{"compound": "wurtzite GaN", "space_group": "P63mc", "system": "Tc at the Ga position, charge 0", "method": "DFT (r2SCAN)", "net Bader charge of one gallium atom located 5.0 Å from the centre of the defect [e]": 1.61}
{"compound": "AlTiN₂", "space_group": "I4₁/amd", "system": "interstitial Ga (Gaᵢ) diffusion, an ordered alloy", "method": "DFT (r2SCAN)", "Bader charge on Ga in the most stable configuration [e]": 0.55, "m_Ga, lowest-energy state [μB]": 0, "defect relaxation volume in the ground state [Å3]": 23.6, "d_min(Ga-N) in the lowest-energy configuration [Å]": 1.87, "d_min(Ga-Al) in the lowest-energy configuration [Å]": 2.09, "d_min(Ga-Ti) in the lowest-energy configuration [Å]": 2.42}
{"compound": "hydroxylated β-Ga2O3(010), with 5.8 terminal OH and 5.8 bridging OH per nm²", "system": "surface Ga atom (bonded to 5 O, and to N of the adsorbate; 1.7 Å below the adsorbate-free surface's top heavy atom) beside the adsorbed product of the step O-H* + Zr(NMe2)4 → O-Zr(NMe2)3* + HNMe2, coverage 0.73 per nm²", "method": "r²SCAN on r²SCAN+rVV10 geometries", "remark": "the product may have lower forms", "Bader atomic charge q(Ga) in the electronic ground state [e]": 1.91, "Bader charge of Ga with the core hole (hole charge included) [e]": 2.26}